HNEt2 adsorbed on bare Ge(100), with buckled dimers (p(2×2)), coverage 0.78 per nm², intact by r²SCAN+rVV10 -> shortest bond from adsorbate N to surface Ge 2.11 Å, largest change in C-N bond length on adsorption 0.035 Å, largest change in C-H bond length on adsorption -0.013 Å